4-cation-layer rutile (P42/mnm) GeO2(110) slab in vacuum, 2×1 cell, with 2 × (O replaced by 2 F) on each face per 36 Å² cell
functional: r2SCAN+rVV10
remark: not checked against measurements
surface stress component parallel to the 5.75 Å lattice vector (positive = tensile): -1.18 N/m
surface stress component perpendicular to the 5.75 Å axis (positive in tension): 3.22 N/m
absolute value of the shear surface stress τxy with x parallel to the 5.75 Å lattice vector: 0.00 N/m

non-crystalline Ga2O3, O atom (bonded to 3 Ga; 3.16 Å from the defect) at an O vacancy holding two H (charge +2; as one H on metal and a hydroxyl; the missing O was bonded to 3 Ga; nearest metals Ga at 1.8 Å, Ga at 1.8 Å, Ga at 2.6 Å, Ga at 3.1 Å and Ga at 3.5 Å)
functional: LAK on r2SCAN geometries
remark: such values missed their lab check; a learned potential made the glass
nuclear quadrupole coupling constant C_Q of ¹⁷O: 6.49 MHz

gas-phase dissociative ionization e⁻ + InH2(SMe) → InH2 + SMe⁺ + 2 e⁻
functional: CCSD(T)//ωB97X-D3(BJ)
remark: not checked against measurements
thermochemical onset at 0 K: 12.35 eV

8-cation-layer rutile (P42/mnm) SnO2(100) slab in vacuum, bare
functional: r2SCAN+rVV10
remark: not checked against measurements
cation layer 1 effective coordination number (layers numbered from the surface, mean of top and bottom): 4.9
cation layer 2 effective coordination number (layers numbered from the surface, mean of top and bottom): 6.0
cation layer 3 effective coordination number (layers numbered from the surface, mean of top and bottom): 6.0
cation layer 4 effective coordination number (layers numbered from the surface, mean of top and bottom): 6.0

sapphire (alumina), magnesium–vacancy defect pair (Mg_Al–V_O), charge +1, atom: Mg with 5 O at 1.91 to 2.06 Å, part of the defect
functional: PBEsol ΔSCF on r2SCAN geometries
remark: such values missed their lab check, which had only other elements; the frozen core may make Mg's shifts 10 to 20% too large
Mg 2p binding energy minus that of magnesium substituting for aluminum in charge state -1: 1.37 eV

amorphous SiO2 with 4.1 OH per nm², MoCl5 adsorbed on a full inhibitor layer of butanoic acid (bound by nPrCOOH + OH* → C4H7O2* + H2O; 3.4 per nm²), 1.45 nm² cell, gas at 10 Pa
functional: transition-state theory on optB88-vdW//r2SCAN+rVV10
remark: not checked against measurements; one patch of a glass that a learned potential made; the slab has a lower form; with estimated vibrations
log10 θeq of the intact molecule at 400 °C, neglecting reactions: -3.2

F-43m InP with [Mg_In] = 1.2×10²¹ cm⁻³ (6.25% of In sites), periodic array of neutral dopants, at the undoped r2SCAN+rVV10 lattice, no spin-orbit coupling
functional: TASK on r2SCAN geometries
remark: not checked against measurements
VBM energy of the doped crystal relative to the pristine VBM, after alignment at the host cores: 0.052 eV
VBM spectral weight: 99 %
proportion of the VBM wavefunction residing on Mg: 0.4 %
EC(doped) − EC(undoped) with the host cores aligned: 0.176 eV
Bloch character retained by the conduction band edge: 95 %
atom-projected weight of Mg at the conduction band edge EC: 0.3 %

gas-phase reaction Sc(NMe2)3 → Sc(NMe2)2 + NMe2
functional: ωB97M(2)//PBE0-D3(BJ)
remark: not checked against measurements
reaction enthalpy for bond cleavage at 298 K: 360.5 kJ/mol